Calculated properties

clean TiN(100), Br atom (bonded to Ti of the surface) of adsorbed atomic Br, surface coverage 0.86 nm⁻² by r²SCAN ΔSCF on r²SCAN+rVV10 geometries (remark: its lab check passed, but had no case like this) → E_B(Br 3d5/2) (E_F = 0, calibrated to one experimental line) 68.51 eV
bare α-Al2O3(1-102), Br atom (bonded to Al of the surface; accepting an H bond from O) of reacted HBr (split into Br (on Al) and H (on O)), coverage 0.82 per nm² by r²SCAN ΔSCF on r²SCAN+rVV10 geometries (remark: its lab check passed, but had no case like this; other products may be lower) → BE(Br 3d5/2) relative to E_vac of the surface prior to adsorption (single-line experimental calibration) 73.82 eV